First-principles data

- InGaS2 (space group No. 140), mercury atom occupying a gallium lattice site (HgGa), 1 in 8: r2SCAN DOS within ~0.4 eV of EF 0.191 states/eV per atom
- Se (space group No. 221): r2SCAN DOS within ~0.4 eV of EF 0.491 states/eV per atom
- TiTa5C3 (space group No. 146), zirconium atom occupying a tantalum lattice site (ZrTa) (site 2 of 3), 1 in 20: PBEsol DOS within ~0.4 eV of EF 0.541 states/eV per atom
- Si2CGe (space group Cm), neutral Si vacancy (site 6 of 8), 48-atom cell: HSE12 DOS within ~0.4 eV of EF 0.160 states/eV per atom
- rock-salt PuS: LDA DOS within ~0.4 eV of EF 2.792 states/eV per atom, electron spin polarization in an energy window around EF 85.81 %, highest spin magnetic moment among all atomic sites 4.764 Bohr magnetons
- Sc4Ir7Ge6 (space group Im-3m), Zn substituting for Ge, 1 in 12: HISS DOS within ~0.4 eV of EF 0.300 states/eV per atom
- CaMg2Cu2 (space group I4/mmm): r2SCAN+D3(BJ) DOS within ~0.4 eV of EF 0.437 states/eV per atom
- ZrS (space group P4/nmm), Bi substituting for Zr, 1 in 16: HSE06 DOS within ~0.4 eV of EF 0.464 states/eV per atom
- LaTa2Ir2 (space group No. 139), nickel atom occupying an iridium lattice site (NiIr), 25% Ni: BLYP DOS within ~0.4 eV of EF 0.799 states/eV per atom
- MnMo5Ru2C4N4 (space group No. 156), close pair: PBEsol DOS within ~0.4 eV of EF 0.554 states/eV per atom
- Sr2Cu3O5 (space group Cmmm), Rb substituting for Sr, 1 in 8: HISS DOS within ~0.4 eV of EF 0.202 states/eV per atom
- IrRhNi2 (space group No. 119), gold atom occupying a rhodium lattice site (AuRh), 1 in 9: r2SCAN DOS within ~0.4 eV of EF 1.320 states/eV per atom
- In5Se8 (space group No. 119): LDA DOS within ~0.4 eV of EF 0.569 states/eV per atom
- Ba2Au3InGa4 (space group No. 115), neutral barium vacancy (VBa), 30-atom cell: r2SCAN DOS within ~0.4 eV of EF 0.484 states/eV per atom
- Sr3Fe2CoO9 (space group No. 164), tantalum atom occupying a strontium lattice site (TaSr) (site 1 of 2), 1 in 9: HSE06 (remark: doubtful: the cells may be in different spin or electronic states, so their differences needn't come from the stated change) DOS within ~0.4 eV of EF 0.018 states/eV per atom, total spin magnetic moment of the cell 24 Bohr magnetons
- IrGe4 (space group P3121), Pt substituting for Ir, 1 in 6: r2SCAN+SOC DOS within ~0.4 eV of EF 0.197 states/eV per atom
- Zr2O (space group No. 136): LDA DOS within ~0.4 eV of EF 0.583 states/eV per atom
- D022 TaAl3 (space group I4/mmm), Pb substituting for Ta, 1 in 9: r2SCAN DOS within ~0.4 eV of EF 0.265 states/eV per atom
- NbCo3Al2 (space group No. 123): WC DOS within ~0.4 eV of EF 0.624 states/eV per atom
- Rb3PtO4 (space group No. 139), neutral rubidium vacancy (VRb) (8-fold site), 32-atom cell: r2SCAN+rVV10 DOS within ~0.4 eV of EF 0.965 states/eV per atom
- TaNbW4Mo2 (space group P-4m2), Zr substituting for W (site 1 of 3), 12.5% Zr: r2SCAN DOS within ~0.4 eV of EF 0.553 states/eV per atom
- LaRhGe2 (space group No. 63): HISS DOS within ~0.4 eV of EF 0.375 states/eV per atom
- Ta2NbN3 (space group No. 174), lead atom occupying a niobium lattice site (PbNb), 1 in 6: LAK DOS within ~0.4 eV of EF 0.163 states/eV per atom
- InBi (space group P4/nmm), Hf substituting for In, 1 in 16: vdW-DF3-opt1 DOS within ~0.4 eV of EF 0.333 states/eV per atom
- PtPd4InGe (space group P4/mmm): HSE06 DOS within ~0.4 eV of EF 0.275 states/eV per atom
- TiPdZn2 (space group F-43m), neutral Zn vacancy (next to 4 Pd and 4 Zn), 32-atom cell: r2SCAN DOS within ~0.4 eV of EF 0.517 states/eV per atom
- Pt8Cu (space group No. 139), neutral copper on the platinum site (CuPt) (next to 2 Cu and 10 Pt), 27-atom cell: HSE06 DOS within ~0.4 eV of EF 0.750 states/eV per atom
- YSc2InC (space group No. 123): r2SCAN+D3(BJ) DOS within ~0.4 eV of EF 0.240 states/eV per atom
- Hf2S2SeTe (space group No. 1), neutral lithium interstitial (Li_i), 24-atom cell: r2SCAN+D3(BJ)-ATM DOS within ~0.4 eV of EF 0.263 states/eV per atom
- YbSi3 (space group No. 139), neutral hydrogen interstitial (H_i), 64-atom cell: HSE06 DOS within ~0.4 eV of EF 0.297 states/eV per atom
- Mg3PtGa3Ge2 (space group No. 189), arsenic atom occupying a germanium lattice site (AsGe), 16.7% As: GAM (remark: doubtful) DOS within ~0.4 eV of EF 0.283 states/eV per atom
- Ta3As (space group P1): PBEsol DOS within ~0.4 eV of EF 0.604 states/eV per atom